According to r²SCAN, CaCu5P2 [Immm] has a states at the Fermi level per eV per atom of its element (Ca 3d) of 0.30, a states at the Fermi level per eV per atom of its element (Cu 3d) of 0.12 and a states at the Fermi level per eV per atom of its element (P 3p) of 0.36.